DFT results

Calculations on the reaction Si-H + HF → Si-F + H2 of one molecule with one Si-H bond in Si-rich hydrogenated amorphous silicon nitride (a-SiN:H, 13 at.% H, Si₅₂N₅₆H₁₆ supercell) (at one 1.47 Å bond picked as typical, with the attacked Si bonded to 1 H and 3 N, and the leaving H to 1 Si) with PBE0-D3(BJ) on r²SCAN+rVV10 geometries (remark: the glass is a bond-switching model) yield a theoretical HOMO–LUMO gap at Γ of the initial molecule-free cell of 4.09 eV, a theoretical zone-centre energy gap of the cell before the neighbouring molecule reacts of 4.07 eV, a theoretical transition-state band gap at Γ of 4.08 eV and a theoretical Eg (supercell, Γ, product state) of 4.09 eV.
Calculations on the reaction O-[C6H11]* + HfCp(NMe2)3 → O-Hf(C5H5)(NMe2)2* + [C6H11]NMe2 (HfCp(NMe2)3 = (cyclopentadienyl)tris(dimethylamido)hafnium) at a full inhibitor layer of 3-hexyne (bound by hexyne + H* → C6H11*; 2.5 per nm²), less one molecule per cell, on amorphous HfO₂ film surface with an areal OH density of 6.7/nm² (1.19 nm² cell, gas at 10 Pa) with transition-state theory on ωB97M-V//r²SCAN+rVV10 (remark: not checked against measurements; an unconfirmed saddle; one patch of a glass that a learned potential made; with estimated vibrations) yield a log10 of the forward rate constant from the adsorbed state (s⁻¹) at 250 °C of -2.7.
With harmonic transition-state theory on r²SCAN+rVV10//rev-vdW-DF2, we obtain for *Al(C₂H₅)₃ → *Al(C₂H₅)₂ + *C₂H₅ on the Al-terminated (100) facet of RuAl (remark: the same calculation in rev-vdW-DF2 missed its lab check on barriers) a log10 k_fwd (s⁻¹) at 200 °C of 3.7, a log10 k_fwd (s⁻¹) at 300 °C of 5.4, a log10 k_fwd (s⁻¹) at 400 °C of 6.6, a log10 of the backward rate constant in site⁻¹ s⁻¹ at 300 °C and unit coverages of 8.4 and a log10 of the reaction probability per gas-surface collision at 300 °C of 0.0.
Calculations on an O atom (bonded to 4 In; 3.29 Å from the defect) at an O vacancy (charge 0; the missing O was bonded to 3 In and 1 Ga; nearest metals Ga at 1.5 Å, In at 1.8 Å, In at 2.3 Å, In at 2.8 Å and In at 3.8 Å) in non-crystalline In–Ga–Zn oxide with [In]:[Ga]:[Zn] = 4:1:1 with r2SCAN (remark: such values missed their lab check; a learned potential made the glass) yield a ¹⁷O C_Q of -2.17 MHz and a ηQ of 0.54.
Calculations on the aqueous Si(OH)₃-CH₂SiH₃ + H₃O⁺ acid hydrolysis reaction (Si–C cleavage, cluster model of SiC or SiCO) (4 further explicit waters, etchant at 1 mol/L, direct path with no adduct) with ωB97M-V/SMD//B3LYP-D4 (remark: this method missed its lab check; probably too high, as the hydronium must stay beside the bond) yield a G_rel of the reactant complex (RC) at 25 °C, with the infinitely separated reactants set to zero of 24.4 kJ/mol, a TS1 Gibbs energy minus the sum of the isolated reactant Gibbs energies (H transfer, T = 25 °C) of 160.7 kJ/mol, a free energy ΔG_int at 25 °C of the reaction intermediate prior to bond scission relative to the free reactants of 130.3 kJ/mol, a Gibbs energy of the second transition state relative to the separated reactants (Si-O forms, Si-C breaks and H transfer, 25 °C) of 145.9 kJ/mol and a G_rel of the product complex (25 °C, reference: infinitely separated reactants) of -50.8 kJ/mol.
Calculations on a Ga atom (bonded to 4 O at 1.81 to 1.94 Å) in amorphous InGaZnO4 of low density (5.24 g/cm³) (defect-free, quenched sample 7) with HSE06 on r²SCAN geometries (remark: such values missed their lab check; a learned potential made the glass; the sign means little, as η is near 1) yield a C_Q(⁷¹Ga) of 24.0 MHz.
Calculations on substitutional Al on the Si site in orthorhombic NiSi [Pnma] with PBEsol (remark: not checked against measurements) yield a relative formation energy of Al (most stable site = 0) under extreme Ni-rich conditions, at which a native defect forms at no energy cost of 0.00 eV, a relative formation energy of Al (most stable site = 0) under extreme Si-rich conditions, at which a native defect forms at no energy cost of 0.46 eV and an E_f − E_f,min for Al sites at mid-range chemical potentials of 0.00 eV.
With optB88-vdW//rev-vdW-DF2, we obtain for CH₂C(C)OH/Rh(211) (remark: the same calculation in rev-vdW-DF2 missed its lab check) a formation energy taking CH₄(g), H₂O(g) and H₂(g) as reference states of 2.63 eV.
Calculations on an ordered monolayer of the thiol C12H10S (R-SH → RS* + ½ H2, R = biphenyl-4-yl) on clean copper (111) surface (3.64 molecules per nm², 1 per cell) with BEEF-vdW on rev-vdW-DF2 geometries (remark: this kind of calculation missed its lab check; without the metal adatoms that real thiolates bind; such changes were mostly too negative) yield a WF shift vs. uncoated substrate of -0.89 eV.
With PBE0-D3(BJ)/SMD//B3LYP-D4, we obtain for aqueous Si-N scission with H₃PO₄ as the etching species (Si(NH₂)₃-N(CH₃)₂ cluster for SiCN) (3 further explicit waters, etchant at 1 mol/L, an alternative to the lowest path found, associative path) (remark: this method missed its lab check; ωB97M-V's Si-N barriers are far below those from measured etch rates) a Gibbs energy of activation at 25 °C taken as the largest increase from the reactants or any preceding minimum of 53.8 kJ/mol.
Calculations on an O atom (bonded to 2 Zn at 2.02 to 2.12 Å, 1 Hf at 2.10 Å and 1 In at 2.34 Å; 2.7 Å from the defect's centre; 1.0 Å into the amorphous InGaZn4O7 from the interface) at an O vacancy with added F (charge +1; 0.3 Å into the amorphous InGaZn4O7 from the interface) in a stack of a-HfO₂-coated a-InGaZn₄O₇ with r²SCAN ΔSCF on HSE06 geometries (remark: atoms' shifts narrowly missed their lab check; one small model of the interface) yield an O 1s XPS peak shift toward higher binding energy from the average position inside the amorphous InGaZn₄O₇ before the defect is introduced of -0.56 eV.
Calculations on PF3 adsorbed on Ir(111) precovered with 5.0 P per nm² (1.61 nm² cell) with rev-vdW-DF2 (remark: the surface itself rearranges; the layer rearranges into a higher form than its reference, and a lower one may exist) yield a shortest adsorbate-to-substrate P–Ir bond distance of 2.17 Å and a longest fluorine-phosphorus bond length in the adsorbate of 1.58 Å.
With r2SCAN, we obtain for an O atom (bonded to 3 Ga; 2.83 Å from the defect) (the lower in coupling of 2 such) at an O vacancy holding one H (charge +1; as H on metal; the missing O was bonded to 3 Ga; nearest metals Ga at 1.8 Å, Ga at 2.0 Å, Ga at 2.9 Å, Ga at 3.0 Å and Ga at 3.4 Å) in Ga₂O₃ with an amorphous structure (remark: such values missed their lab check; a learned potential made the glass) a ¹⁷O C_Q of 5.22 MHz and a ηQ of 0.51.
Calculations on the gas-phase DEA reaction AlH(SH) + e⁻ → Al(SH)⁻ + H with r²SCAN-D4//ωB97X-D3(BJ) (remark: not checked against measurements) yield an Eth (thermochemical, 0 K) of 1.52 eV.
Calculations on one CO2 molecule in amorphous SiO2 of low density (at one cell's bottleneck, in a ring of 9 Si and 9 O atoms, centred 2.83 Å from the nearest atom of the undisturbed glass, closest contact C to O 2.89 Å) with r²SCAN on r²SCAN+rVV10 geometries (remark: not checked against measurements; the glass is a bond-switching model) yield an activation energy for permeation, from the gas phase to the top of the easiest path through the glass of 0.02 eV and an ETS − E_min for diffusion (TS: highest point of the easiest path through the glass, min: lowest-energy site) of 0.22 eV.
With transition-state theory on optB88-vdW//r²SCAN+rVV10 (no better than guessing on published processes), we obtain for the initial uptake of MoO2Cl2 after the inhibitor 3-hexyne (100 Pa; a full layer wherever it stays) on clean molybdenum (110) versus OH-terminated amorphous Ta₂O₅ (4.7 OH/nm²) (precursor at 10 Pa) (remark: r2SCAN+rVV10 missed its lab check on sticking probabilities; first steps on ideal surfaces, not a film's selectivity; one patch of a glass that a learned potential made; the slab has a lower form; this approach missed its lab check on selectivity; uptake on Mo(110) is rough; uptake on Ta2O5 may be too high) a log10 uptake rate on Mo(110) minus log10 uptake rate on Ta₂O₅ at 250 °C of -5.3, a log10 uptake rate on Mo(110) minus log10 uptake rate on Ta₂O₅ at 400 °C of -5.2 and a log10 uptake rate on Mo(110) minus log10 uptake rate on Ta₂O₅ at 550 °C of -5.2.